DFT results

Sc<sub>2</sub>SeSF<sub>2</sub> (Pmm2, orthorhombic), 3/3 superlattice by PET-MAD-S 1.6 (machine-learned potential) => heat of formation -2.95 eV/atom
Hf<sub>6</sub>GeBi<sub>2</sub> (P-6, hexagonal) by PET-MAD-S 1.6 (machine-learned potential) => heat of formation -0.29 eV/atom
KNaNb<sub>2</sub>O<sub>6</sub> (potassium sodium niobate) (P4/mmm, tetragonal), 1/1 superlattice by r2SCAN => heat of formation -2.79 eV/atom
PdAuIn<sub>3</sub> (P2/c, monoclinic), 2/2 superlattice by PET-OMat-S (machine-learned potential) => heat of formation -0.31 eV/atom
W<sub>2</sub>RuAg (P4/mmm, tetragonal) by SCAN (remark: doubtful: it includes the strain energy of another functional's geometry) => heat of formation 0.46 eV/atom
In<sub>2</sub>BPBi<sub>2</sub> (I-4m2, tetragonal) by vdW-DF-cx (remark: doubtful: it includes the strain energy of another functional's geometry) => heat of formation 0.35 eV/atom
Fe<sub>4</sub>Al<sub>3</sub>Si (P4/mmm, tetragonal) by LDA (remark: doubtful: it includes the strain energy of another functional's geometry) => heat of formation -0.51 eV/atom
WNi<sub>2</sub> (Cmcm, orthorhombic) by PBEsol => heat of formation -0.08 eV/atom
CdTiGa<sub>2</sub> (P4/mmm, tetragonal) by RPA@r²SCAN => heat of formation -0.25 eV/atom
W<sub>2</sub>IrRh (Pmma, orthorhombic), 2/2 superlattice by r2SCAN => heat of formation -0.22 eV/atom
Sc<sub>4</sub>RuCuAgGa (R3m, rhombohedral), 1/1 superlattice by r²SCAN-L (remark: doubtful: it includes the strain energy of another functional's geometry) => heat of formation -0.46 eV/atom
CuAgAlFeS4 (I-4), 1 + 1 superlattice by PBEsol (remark: not the ground state) => heat of formation -0.50 eV/atom